Calculated properties

Within DD-RSH-CAM + a hydrogenic model with r2SCAN's band mass, Se on Sb's site in zinc-blende InSb (space group F-43m) (remark: an unsure finite-size correction; spin-orbit coupling matters here, and is left out; this method missed its lab check) is found to have a transition level above valence band (+1/0) of 0.44 eV and a transition level below conduction band (+1/0) of 0.00 eV.

Within HSE06, a Mn interstitial defect (Mn_i) in ordered Mg0.125Zn0.875Se (space group F-43m) (alloy with an ordered atomic arrangement) (remark: a lower state may be missing; less sure for a partly filled d or f shell; the host's gap may be too narrow; this method missed its lab check) is found to have a transition level above valence band (+2/+1) of 2.03 eV and a transition level below conduction band (+2/+1) of 0.46 eV.

Within HSE06, a native O interstitial (O_i) in MgO (magnesium oxide) (space group Fm-3m) (total magnetic moment 1 μB for q = +1 and 0 μB for q = 0) is found to have a transition level above valence band (+1/0) of 0.57 eV and a transition level below conduction band (+1/0) of 5.97 eV.

Within DD-RSH-CAM, a K interstitial defect (K_i) in ferroelectric lithium niobate (remark: a lower state may be missing; the guest may have taken a host atom's site; this method missed its lab check) is found to have a transition level above valence band (+1/0) of 5.12 eV and a transition level below conduction band (+1/0) of 1.08 eV.

Within r2SCAN, a defect pair of a C substitutional on N and a C substitutional on Si (CN–CSi) in β-silicon nitride (lowest formation energy configuration for each q) (remark: not checked against measurements) is found to have a transition level above valence band (-1/-3) of 4.06 eV, a pressure coefficient of the transition level's height above the valence band (-1/-3) of 21 meV/GPa and a pressure coefficient of the transition level's depth below the conduction band (-1/-3) of -6 meV/GPa.

An Al vacancy (VAl) in cubic aluminum arsenide (total magnetic moment 2 μB for q = -1 and 1 μB for q = -2) was studied in DD-r2SCAN (remark: the spin is unsure), where its transition level above valence band (-1/-2) equals 1.17 eV and its transition level below conduction band (-1/-2) equals 1.18 eV.

Within HSE06, a Ge substitutional on La (GeLa) in A-type lanthanum oxide (N↑ − N↓ equivalent to 1 μB at q = 0 and 0 μB at q = -1, higher-lying local minimum at q = -1) (remark: one charge is never the lowest (negative U)) is found to have a transition level above valence band (0/-1) of 2.84 eV and a transition level below conduction band (0/-1) of 2.40 eV.

A defect pair of a N substitutional on O and an In vacancy (NO–VIn) in cubic indium oxide (6-fold O-coordinated In site, mean distance 2.19 Å, total magnetic moment 0 μB for q = +2 and 1 μB for q = +1) was studied in HSE06 (remark: it has rearranged away from the named sites; one charge is never the lowest (negative U)), where its transition level above valence band (+2/+1) equals 2.40 eV and its transition level below conduction band (+2/+1) equals 0.20 eV.

Within DD-RSH-CAM, interstitial Pt in monoclinic As2Se3 (space group P21/c) (remark: a lower state may be missing; spin-orbit coupling matters here, and is left out; less sure for a partly filled d or f shell; this method missed its lab check) is found to have a transition level above valence band (+2/0) of 0.89 eV, a transition level below conduction band (+2/0) of 1.27 eV, a transition level above valence band (0/-2) of 1.81 eV and a transition level below conduction band (0/-2) of 0.34 eV.

Within r2SCAN with HSE06 band edges, a Pt interstitial defect (Pt_i) in alpha-gallium oxide (space group R-3c) (remark: a lower state may be missing; spin-orbit coupling matters here, and is left out; less sure for a partly filled d or f shell; the host's gap may be too narrow) is found to have a transition level above valence band (+2/0) of 3.32 eV and a transition level below conduction band (+2/0) of 1.32 eV.

Within HISS, Cu on Ti's site in rutile TiO2 (space group P42/mnm) (net spin 5 μB at charge +2 and 4 μB at charge +1, in a metastable form at charge +1) (remark: the same atoms are lower as another defect; depends on the cell's size; the host itself traps this carrier about as well; this method missed its lab check) is found to have a transition level above valence band (+2/+1) of 0.87 eV and a transition level below conduction band (+2/+1) of 3.29 eV.

Within DD-r2SCAN, Mn on Si's site in Si2N2O (space group Cmc21) (net spin 3 μB at charge 0 and 4 μB at charge -1) is found to have a transition level above valence band (0/-1) of 2.57 eV and a transition level below conduction band (0/-1) of 5.48 eV.

Within PBEsol on r2SCAN geometries, nickel interstitial in amorphous Zn2SiO4 (average of the lowest-energy sites of the cells) (remark: not checked against measurements; a learned potential made the glass) is found to have a transition level above valence band (+3/+2) of 0.36 eV and a transition level above valence band (+2/+1) of 1.39 eV.

Within HSE06, Pd on Ba's site in tetragonal BaTiO3 (space group P4mm) (remark: the perfect host is probably unstable at 0 K; less sure for a partly filled d or f shell; a charge may not be stable; the host's gap is unsure) is found to have a transition level above valence band (-1/-2) of 3.19 eV and a transition level below conduction band (-1/-2) of 0.16 eV.

Within HSE06, Ga on Si's site next to Ga on Si's site in diamond cubic Si (space group Fd-3m) (net spin 0 μB at charge 0 and 1 μB at charge -1) is found to have a transition level above valence band (0/-1) of 0.55 eV and a transition level below conduction band (0/-1) of 0.59 eV.

Within DD-r2SCAN, a defect pair of a C substitutional on O and a Ca substitutional on Al (CO–CaAl) in α-alumina (space group R-3c) (lowest formation energy configuration for each q) (remark: the pair may not be bound; not checked against measurements) is found to have a transition level above valence band (-1/-2) of 5.97 eV, a pressure coefficient of the transition level's height above the valence band (-1/-2) of 16 meV/GPa and a pressure coefficient of the transition level's depth below the conduction band (-1/-2) of 34 meV/GPa.

A defect pair of a Cl substitutional on O and a Ge substitutional on Zr (ClO–GeZr) in monoclinic zirconia (space group P2_1/c) (lowest formation energy configuration for each q) was studied in r2SCAN (remark: not checked against measurements), where its transition level above valence band (+1/-1) equals 3.09 eV, its pressure coefficient of the transition level's height above the valence band (+1/-1) equals 9 meV/GPa and its pressure coefficient of the transition level's depth below the conduction band (+1/-1) equals -8 meV/GPa.

An Y substitutional on Ge (YGe) in α-quartz germanium dioxide (space group P3_121) (total magnetic moment 1 μB for q = 0 and 0 μB for q = -1) was studied in HISS (remark: the same atoms are lower as another defect; this method missed its lab check), where its transition level above valence band (0/-1) equals 2.51 eV and its transition level below conduction band (0/-1) equals 4.40 eV.

a vacancy of Mo beside O on Te's site in free-standing monolayer 2H-MoTe2 was studied in rev-vdW-DF2 (remark: such values missed their lab check), where its transition level above valence band (+1/0) equals -0.04 eV, its transition level below conduction band (+1/0) equals 1.14 eV, its transition level relative to the vacuum level (+1/0) equals -5.12 eV, its transition level above valence band (0/-1) equals 0.72 eV, its transition level below conduction band (0/-1) equals 0.39 eV and its transition level relative to the vacuum level (0/-1) equals -4.36 eV.

Within DD-r2SCAN, Ga on Si's site next to Si on C's site in 4H-SiC (space group P63mc) (in its lowest form at each charge) (remark: the pair may not be bound; not checked against measurements) is found to have a transition level above valence band (0/-1) of 1.64 eV, a pressure coefficient of the transition level's height above the valence band (0/-1) of 9 meV/GPa and a pressure coefficient of the transition level's depth below the conduction band (0/-1) of -6 meV/GPa.

a single Au atom adsorbed on a free-standing 2H-WS2 monolayer at +2% biaxial strain was studied in dielectric-dependent range-separated hybrid r2SCAN (remark: a charge is only barely stable; such values missed their lab check), where its transition level above valence band (0/-1) equals 2.39 eV, its transition level below conduction band (0/-1) equals 0.03 eV and its transition level relative to the vacuum level (0/-1) equals -3.93 eV.

hafnium interstitial in amorphous Si3N4 (average of the lowest-energy sites of the cells) was studied in PBEsol on r2SCAN geometries (remark: not checked against measurements; a learned potential made the glass; the guest binds to a flaw of the glass in some cells), where its transition level above valence band (+4/+2) equals 0.51 eV.

Within HSE06, a defect pair of a Hf substitutional on In and a Ga vacancy (HfIn–VGa) in InGaZnO4 (IGZO) (space group P2/m) (ordered cation arrangement, at the In site with 6 O nearest neighbours, mean distance 2.19 Å, net magnetization 3 μB in charge state +3 and 2 μB in charge state +2) (remark: the same atoms are lower as another defect; the spin is unsure) is found to have a transition level above valence band (+3/+2) of 0.48 eV and a transition level below conduction band (+3/+2) of 2.54 eV.

A Cr substitutional on Mg (CrMg) in ordered Mg0.25Zn0.75Se (space group P-43m) (alloy with an ordered atomic arrangement) was studied in r2SCAN with HSE06 band edges (remark: less sure for a partly filled d or f shell; a charge may not be stable; the host's gap may be too narrow; this method missed its lab check), where its transition level above valence band (+2/+1) equals 0.28 eV and its transition level below conduction band (+2/+1) equals 2.36 eV.

A vanadium substitutional on B in cubic boron arsenide (N↑ − N↓ equivalent to 2 μB at q = 0 and 3 μB at q = -1, higher-lying local minimum at q = -1) was studied in HISS (remark: this method missed its lab check), where its transition level above valence band (0/-1) equals 1.74 eV and its transition level below conduction band (0/-1) equals 0.41 eV.

Within r2SCAN, substitutional Au (AuC) in diamond (carbon) (total magnetic moment 2 μB for q = +1 and 3 μB for q = 0) (remark: the spin is unsure; this method missed its lab check) is found to have a transition level above valence band (+1/0) of 1.30 eV and a transition level below conduction band (+1/0) of 3.06 eV.

Re on Zr's site in Pb2ZrTiO6 (space group R3m) was studied in HSE06 (remark: spin-orbit coupling matters here, and is left out; less sure for a partly filled d or f shell; a charge may not be stable; the host's gap is unsure), where its transition level above valence band (-1/-2) equals 3.43 eV and its transition level below conduction band (-1/-2) equals 0.49 eV.

A Ru interstitial defect (Ru_i) in rutile magnesium fluoride was studied in G0W0 from r2SCAN + r2SCAN relaxation energies (remark: a lower state may be missing; less sure for a partly filled d or f shell; an unsure finite-size correction; the host's gap may be too narrow; not converged with the cell's size; not checked against measurements), where its transition level above valence band (+3/+2) equals 4.82 eV and its transition level above valence band (+2/+1) equals 6.48 eV.

Within HSE06, a Pd substitutional on B (PdB) in zincblende boron phosphide (remark: less sure for a partly filled d or f shell) is found to have a transition level above valence band (+1/0) of 0.73 eV, a transition level below conduction band (+1/0) of 1.23 eV, a transition level above valence band (0/-1) of 1.41 eV and a transition level below conduction band (0/-1) of 0.55 eV.

Within G0W0 from r2SCAN + r2SCAN+rVV10 relaxation energies, an As interstitial defect (As_i) in ordered Mg0.5Zn0.5Se (space group P-4m2) (alloy with an ordered atomic arrangement) (remark: a lower state may be missing; the guest may have taken a host atom's site; a charge may not be stable; the host's gap may be too narrow; not converged with the cell's size; not checked against measurements) is found to have a transition level above valence band (+2/+1) of 0.74 eV.

A Cd substitutional on Al (CdAl) in ordered In0.25Al0.75P (space group P-43m) (alloy with an ordered atomic arrangement) was studied in HSE06 (remark: a charge may not be stable; the host's gap may be too narrow; not checked against measurements), where its transition level above valence band (+1/0) equals 0.12 eV, its transition level below conduction band (+1/0) equals 2.28 eV, its transition level above valence band (0/-1) equals 0.31 eV and its transition level below conduction band (0/-1) equals 2.09 eV.

sulfur adatom on a single layer of InSe in vacuum, with no substrate was studied in HSE06 (remark: the carrier is lower when delocalised; the same atoms are lower as another defect; such values missed their lab check), where its transition level above valence band (0/-1) equals 2.72 eV, its transition level below conduction band (0/-1) equals -0.45 eV and its transition level relative to the vacuum level (0/-1) equals -3.71 eV.